{"formula": "tungsten at the Σ11 [1-10](113) symmetrical tilt grain boundary in body-centered cubic molybdenum", "case": "number of solute atoms per unit GB area = 1.01 nm⁻²", "xc": "PBEsol", "remark": "the same calculation in r2SCAN missed its lab check; the solute's site lies off the boundary plane", "segregation energy from its most stable site in bulk Mo (negative if bound) (most stable site) [eV]": 0.01}